Compound & Symmetry & Case & Functional & Result \\
\hline
Mo₂Se₃Te & Imm2 & - & r2SCAN+D3(BJ) & d_max from Se to its first coordination shell 2.540 Å \\
CoVSe₄ & Cmmm & pressurized to 10 GPa & DFT (LDA) & d_max from Se to its first coordination shell 2.355 Å; volumetric change -7.271 % \\
SnGeSeTe & Pmc2₁ & (100) plane strained biaxially by +1% & r2SCAN+rVV10 & d_max from Se to its first coordination shell 2.778 Å; out-of-plane strain ε⊥ for the (100) orientation -0.503 % \\
MnSe & Cmc2₁ & +2% [010] uniaxial strain & DFT-PBEsol & d_max from Se to its first coordination shell 2.475 Å; ⟨ε⊥⟩ -0.720 % \\
Fe₃Se₄ & C2/m & (010) plane strained biaxially by +0.8% & DFT-PBEsol & d_max from Se to its first coordination shell 2.523 Å \\
Sc₂ZrAs₂Se₂ & Pmmm & (010) plane strained biaxially by +4.5% & DFT-PBEsol & d_max from Se to its first coordination shell 2.803 Å; out-of-plane strain ε⊥ for the (010) orientation -1.093 % \\
FeSe & Cmme & - & rev-vdW-DF2 & d_max from Se to its first coordination shell 2.331 Å \\
ZrVSe₄ & Pc & (001) plane strained biaxially by -3.6% & DFT-PBEsol & d_max from Se to its first coordination shell 2.709 Å; out-of-plane strain ε⊥ for the (001) orientation 3.396 % \\
Tl3AsSe2S & Cm & at 4 GPa & DFT-PBEsol & d_max from Se to its first coordination shell 2.414 Å; volumetric change -10.66 % \\
In₄Se₃ & Pnnm & (001) plane strained biaxially by +1.2% & DFT-PBEsol & d_max from Se to its first coordination shell 3.123 Å; out-of-plane strain ε⊥ for the (001) orientation -0.947 % \\
Sn2Sb2Se5 & Cm & -2% uniaxial strain along [100] & DFT-r2SCAN & d_max from Se to its first coordination shell 3.254 Å; ⟨ε⊥⟩ 0.426 % \\
Bi2Se3 & Pnma & -0.8% biaxial strain in the (010) plane & PBE+D3(BJ) & d_max from Se to its first coordination shell 3.103 Å; out-of-plane strain ε⊥ for the (010) orientation 0.568 % \\